Computed values

the CsCl-type RuAl(110) / 6 atomic planes of rock-salt TiN(001) / CsCl-type RuAl(110) junction, listed from the bottom up, matched at 7:10:7 surface cells, strained by up to 0.9%, each crystal's close-packed rows turned from the last one's by 9° then 9° by r²SCAN (remark: an idealized interface) -> vertical distance between the facing atomic planes of TiN and the RuAl below it 2.42 Å, shortest Al-N distance across the bottom TiN/RuAl interface 2.42 Å, shortest Al-Ti distance across the bottom TiN/RuAl interface 2.78 Å, shortest Ru-N distance across the bottom TiN/RuAl interface 2.11 Å, shortest Ru-Ti distance across the bottom TiN/RuAl interface 2.25 Å
the fcc Ir(111) / 6 atomic planes of rock-salt TiN(001) / fcc Ir(111) junction, listed from the bottom up, matched at 16:11:16 surface cells, strained by up to 2.4%, each crystal's close-packed rows turned from the last one's by 4° then 4°, the two leads twinned by r²SCAN (remark: an idealized interface) -> interlayer separation, TiN to upper iridium 2.42 Å, nearest-neighbor N-Ir distance (shortest) across the upper TiN/Ir interface 2.14 Å, nearest-neighbor Ti-Ir distance (shortest) across the upper TiN/Ir interface 2.51 Å
the Si-terminated fluorite NiSi2(111) / one sheet of graphene / Si-terminated fluorite NiSi2(111) junction, listed from the bottom up, matched at 3:7:3 surface cells, strained by up to 0.7%, each crystal's close-packed rows turned from the last one's by 11° then 11°, the two leads aligned, taking the sheet's zigzag rows by r2SCAN+rVV10 (remark: an idealized interface) -> interlayer spacing (between the lower NiSi2 and the graphene) 3.37 Å, shortest Si-C distance (between the lower NiSi2 and the graphene) 3.39 Å
fcc Cu(111) / 3 atomic planes of N-terminated rock-salt TiN(111) / hcp Ru(0001) junction, written from the bottom layer up, lattice-matched with 13:9:12 surface cells, strains up to 2.5%, close-packed rows misoriented by 14° at the lower interface and 30° at the upper by r²SCAN (remark: an idealized interface) -> lower Cu/TiN interfacial interlayer spacing 1.73 Å, minimum Cu–N separation across the lower Cu/TiN interface 1.92 Å, minimum Cu–Ti separation across the lower Cu/TiN interface 2.79 Å
the C54 TiSi2(001) / 7 atomic planes of N-terminated rock-salt TaN(111) / C54 TiSi2(001) junction, listed from the bottom up, matched at 3:7:3 surface cells, strained by up to 0.4%, each crystal's close-packed rows turned from the last one's by 18° then 18°, with a the shortest axis and c the longest by r²SCAN (remark: an idealized interface) -> vertical distance between the facing atomic planes of TaN and the TiSi2 below it 1.66 Å, shortest Si-N distance across the bottom TaN/TiSi2 interface 1.82 Å, shortest Si-Ta distance across the bottom TaN/TiSi2 interface 2.69 Å, shortest Ti-N distance across the bottom TaN/TiSi2 interface 1.99 Å, shortest Ti-Ta distance across the bottom TaN/TiSi2 interface 2.90 Å
bcc W(110) / 1 atomic plane of hcp Ti(0001) / bcc W(110) junction, stack given from the bottom up, 15/14/15 in-plane cell matching, maximum strain 1.3%, parallel close-packed rows by r²SCAN (remark: an idealized interface; a layer is distorted or partly rebuilt) -> interlayer separation d (Ti/upper W) 2.26 Å, shortest Ti–W bond length at the upper Ti/W interface 2.69 Å
fcc Cu(111) / L12 Zr3Al(111) junction, lower crystal first, 19:3 ratio of surface cells, max. strain 1.4%, 7° between close-packed directions of adjacent crystals by r²SCAN (remark: an idealized interface) -> interfacial layer separation between the bottom Cu and the top Zr3Al 2.35 Å, nearest-neighbor Cu-Al separation between the lower Cu and the upper Zr3Al 2.46 Å, nearest-neighbor Cu-Zr separation between the lower Cu and the upper Zr3Al 2.61 Å
the bcc W(110) / one sheet of 2H-MoS2 / bcc W(110) junction, listed from the bottom up, matched at 6:5:6 surface cells, strained by up to 1.2%, each crystal's close-packed rows turned from the last one's by 19° then 19°, taking the sheet's zigzag rows by r2SCAN+rVV10 (remark: an idealized interface) -> interlayer spacing (between the lower W and the 2H-MoS2) 2.20 Å, shortest W-S distance (between the lower W and the 2H-MoS2) 2.43 Å, shortest W-Mo distance (between the lower W and the 2H-MoS2) 3.60 Å
fcc Cu(111) / 1 atomic plane of hcp Ru(0001) / fcc Cu(111) junction, stack listed bottom to top, 13:12:13 surface unit cells, maximum strain 1.8%, twist between close-packed rows of successive crystals 16° then 16°, leads aligned by r²SCAN (remark: an idealized interface; a layer is distorted or partly rebuilt; a lower structure may exist) -> vertical distance between the facing atomic planes of Ru and the Cu below it 2.18 Å, Cu–Ru distance of closest approach between the Ru interlayer and the Cu beneath it 2.57 Å
bcc Mo(110) / 7 atomic planes of N-terminated WC-type TaN(0001) / bcc Mo(110) junction, stack given from the bottom up, 15/14/15 in-plane cell matching, maximum strain 0.9%, parallel close-packed rows by r²SCAN (remark: an idealized interface) -> interlayer separation, TaN to upper molybdenum 1.42 Å, nearest-neighbor N-Mo distance (shortest) across the upper TaN/Mo interface 2.13 Å, nearest-neighbor Ta-Mo distance (shortest) across the upper TaN/Mo interface 2.82 Å
D023 Al3Zr(114) / 7 atomic planes of N-terminated rock-salt TiN(111) / D023 Al3Zr(114) junction, in bottom-up order, commensurate supercell of 1:8:1 surface cells, at most 3.6% strain, no twist between close-packed rows, electrodes mutually aligned by r²SCAN (remark: an idealized interface) -> vertical distance between the facing atomic planes of TiN and the Al3Zr below it 1.19 Å, shortest Al-N distance across the bottom TiN/Al3Zr interface 1.98 Å, shortest Al-Ti distance across the bottom TiN/Al3Zr interface 2.95 Å, shortest Zr-N distance across the bottom TiN/Al3Zr interface 2.21 Å, shortest Zr-Ti distance across the bottom TiN/Al3Zr interface 3.11 Å
fcc Ir(111)/hcp Re(0001)/fcc Ir(111) junction with 4 atomic layers of Re, bottom electrode first and aligned with the top one, up to 1% strain, close-packed rows parallel by r²SCAN (remark: an idealized interface) -> interlayer separation d (Re/upper Ir) 2.16 Å, shortest Re–Ir bond length at the upper Re/Ir interface 2.68 Å
C54 TiSi2(001) / 7 atomic planes of N-terminated rock-salt TiN(111) / bcc Mo(110) junction, layer sequence from the bottom, lattice-matched with 7:18:20 surface cells, maximum strain of 3.1%, close-packed rows rotated 15° and 0°, each relative to the crystal below, lattice parameters a < b < c by r²SCAN (remark: an idealized interface; a lower structure may exist) -> interlayer separation, TiN to upper molybdenum 1.25 Å, nearest-neighbor N-Mo distance (shortest) across the upper TiN/Mo interface 2.06 Å, nearest-neighbor Ti-Mo distance (shortest) across the upper TiN/Mo interface 2.91 Å
bcc Mo(001) / Al-terminated CsCl-type NiAl(001) junction, lower crystal first, 4:5 ratio of surface cells, max. strain 0.8%, 27° between close-packed directions of adjacent crystals by r²SCAN (remark: an idealized interface) -> interfacial layer separation between the bottom Mo and the top NiAl 1.98 Å, nearest-neighbor Mo-Al separation between the lower Mo and the upper NiAl 2.57 Å, nearest-neighbor Mo-Ni separation between the lower Mo and the upper NiAl 3.43 Å
bcc W(110) / L12 Al3Sc(111) junction, bottom-to-top order, commensurate at 12:3 surface unit cells, ≤2.6% strain, close-packed directions aligned by r²SCAN (remark: an idealized interface) -> interfacial layer separation between the bottom W and the top Al3Sc 2.28 Å, nearest-neighbor W-Al separation between the lower W and the upper Al3Sc 2.66 Å, nearest-neighbor W-Sc separation between the lower W and the upper Al3Sc 2.83 Å
Si-terminated fluorite CoSi2(111) / MnP-type NiSi(010) junction, lower crystal first, 9:4 ratio of surface cells, max. strain 2.3%, 14° between close-packed directions of adjacent crystals by r²SCAN (remark: an idealized interface) -> interlayer spacing (between the lower CoSi2 and the upper NiSi) 1.84 Å, shortest Si-Si distance (between the lower CoSi2 and the upper NiSi) 2.32 Å, minimum distance between Si in the bottom CoSi2 layer and Ni in the top NiSi layer 2.21 Å, minimum distance between Co in the bottom CoSi2 layer and Si in the top NiSi layer 2.41 Å, minimum distance between Co in the bottom CoSi2 layer and Ni in the top NiSi layer 2.49 Å
bcc Mo(110) / 4 atomic planes of hcp Ti(0001) / hcp Ru(0001) junction, written from the bottom layer up, lattice-matched with 11:10:12 surface cells, strains up to 3.6%, close-packed rows misoriented by 0° at the lower interface and 28° at the upper by r²SCAN (remark: an idealized interface) -> interlayer separation d (Ti/upper Ru) 2.15 Å, shortest Ti–Ru bond length at the upper Ti/Ru interface 2.35 Å
fcc Cu(111) / bcc W(110) junction, lower crystal first, 9:7 ratio of surface cells, max. strain 1.3%, 7° between close-packed directions of adjacent crystals by r²SCAN (remark: an idealized interface) -> interlayer separation d (lower Cu/upper W) 2.24 Å, shortest Cu-W nearest-neighbor distance across the W-on-Cu interface 2.61 Å
the bcc Mo(110) / Al-terminated θ-CuAl2(110) junction, listed from the bottom up, matched at 15:5 surface cells, strained by up to 2.8%, each crystal's close-packed rows turned from the last one's by 2° by r²SCAN (remark: an idealized interface) -> interfacial layer separation between the bottom Mo and the top CuAl2 2.08 Å, nearest-neighbor Mo-Al separation between the lower Mo and the upper CuAl2 2.58 Å, nearest-neighbor Mo-Cu separation between the lower Mo and the upper CuAl2 2.61 Å
rock-salt TiN(001) / bcc Mo(110) junction, lower crystal first, 5:7 ratio of surface cells, max. strain 2.6%, 9° between close-packed directions of adjacent crystals by r²SCAN (remark: an idealized interface) -> interlayer spacing (between the lower TiN and the upper Mo) 2.13 Å, shortest N–Mo distance across the interface between the lower TiN and upper Mo slabs 2.11 Å, shortest Ti–Mo distance across the interface between the lower TiN and upper Mo slabs 2.56 Å
body-centred cubic W(110) contact with a 3-atomic-layer rocksalt-structure TaN(111) interlayer, Ta-terminated, written from the bottom layer up, lattice-matched with 6:5:6 surface cells, strains up to 1.3%, close-packed rows misoriented by 19° at the lower interface and 19° at the upper by r²SCAN (remark: an idealized interface) -> lower W/TaN interfacial interlayer spacing 2.41 Å, minimum W–N separation across the lower W/TaN interface 3.68 Å, minimum W–Ta separation across the lower W/TaN interface 2.64 Å
fcc Ir(111) / 4 atomic planes of CsCl-type NiAl(110) / fcc Ir(111) junction, listed from the bottom up, matched at 13:7:13 surface cells, strained by up to 1.8%, close-packed rows parallel, the two leads twinned by r²SCAN (remark: an idealized interface) -> lower Ir/NiAl interfacial interlayer spacing 2.16 Å, minimum Ir–Al separation across the lower Ir/NiAl interface 2.49 Å, minimum Ir–Ni separation across the lower Ir/NiAl interface 2.55 Å
Al-terminated θ-CuAl2(110) / one sheet of graphene / Al-terminated θ-CuAl2(110) junction, layers from the bottom up, 1:4:1 surface unit cells, at most 1.3% strain, close-packed rows turned 28° then 28° layer by layer, zigzag rows for the sheet by r2SCAN+rVV10 (remark: an idealized interface) -> interlayer spacing (between the lower CuAl2 and the graphene) 3.19 Å, shortest Al-C distance (between the lower CuAl2 and the graphene) 3.18 Å, shortest Cu-C distance (between the lower CuAl2 and the graphene) 3.65 Å
fcc Rh(111) / Ir2Si-terminated MnP-type IrSi(101) junction, bottom-to-top order, commensurate at 12:3 surface unit cells, ≤2.4% strain, close-packed directions aligned by r²SCAN (remark: an idealized interface; a lower structure may exist) -> interfacial layer separation between the bottom Rh and the top IrSi 2.23 Å, nearest-neighbor Rh-Si separation between the lower Rh and the upper IrSi 2.30 Å, nearest-neighbor Rh-Ir separation between the lower Rh and the upper IrSi 2.69 Å